{"formula": "zincblende InP", "case": "at 4 GPa", "observed": "InP (F-43m) at ambient pressure: hole mass = 0.56 m_e (300 K)", "xc": "PBEsol+D3(BJ)", "hole effective mass m_h* harmonically averaged over directions [m_0]": 0.160}
{"formula": "ordered Ga₀.₅Al₀.₅N", "sg": "#156", "case": "+1.2% biaxial strain in the (0001) plane", "xc": "r2SCAN+D3(BJ)", "hole effective mass m_h* harmonically averaged over directions [m_0]": 0.564}
{"formula": "BAlN₂", "sg": "#115", "xc": "MS2", "remark": "doubtful", "hole effective mass m_h* harmonically averaged over directions [m_0]": 0.704}
{"formula": "Y₂AsPO₈", "sg": "#119", "xc": "DFT-PBEsol", "hole effective mass m_h* harmonically averaged over directions [m_0]": 3.462, "shear modulus (VRH average) [GPa]": 59.66, "Young's modulus E in the Hill approximation [GPa]": 156.9, "maximum zone-centre phonon frequency ω_max of the modelled cell [cm-1]": 1009, "mixing energy relative to YPO₄ and YAsO₄ in the I41/amd structure [meV/atom]": 6.638, "ν_H": 0.315}
{"formula": "Li2O", "sg": "Fm-3m", "xc": "DFT-PBEsol", "hole effective mass m_h* harmonically averaged over directions [m_0]": 1.336}
{"formula": "NaScSe2", "sg": "R-3m", "xc": "DFT-PBEsol", "hole effective mass m_h* harmonically averaged over directions [m_0]": 0.354, "shear modulus (VRH average) [GPa]": 29.67, "Young's modulus E in the Hill approximation [GPa]": 73.46, "stiffness matrix element C11 [GPa]": 99.84, "stiffness matrix element C12 [GPa]": 26.77}
{"formula": "Cu₃LaAl₂O₆", "sg": "#12", "xc": "DFT-PBEsol", "hole effective mass m_h* harmonically averaged over directions [m_0]": 2.225, "shear modulus (VRH average) [GPa]": 56.63, "Young's modulus E in the Hill approximation [GPa]": 150.3, "maximum zone-centre phonon frequency ω_max of the modelled cell [cm-1]": 748.2, "ν_H": 0.328, "aggregate compressional wave velocity V_P [km s⁻¹]": 6.337}
{"formula": "InB₃N₄", "sg": "#215", "xc": "DFT-r2SCAN", "hole effective mass m_h* harmonically averaged over directions [m_0]": 0.908, "shear modulus (VRH average) [GPa]": 147.3, "Young's modulus E in the Hill approximation [GPa]": 375.9, "stiffness matrix element C11 [GPa]": 466.7, "stiffness matrix element C12 [GPa]": 186.1}